Calculated properties

| compound | space group | system | functional | computed smallest direct gap [eV] | measured |
|---|---|---|---|---|---|
| rock salt KF | - | uniaxial [001] strain of +2%, laterally clamped | GW (G0W0@LDA) | 10.09 | unstrained KF (rock salt, Fm-3m): band gap 10.8 eV (mostly low-temperature values) |
| ordered Hf$_{0.5}$Ti$_{0.5}$Ge$_{0.5}$Si$_{0.5}$O$_{4}$ | I$\bar{4}$m2 | under 20 GPa pressure | DFT-PBEsol | 1.887 | - |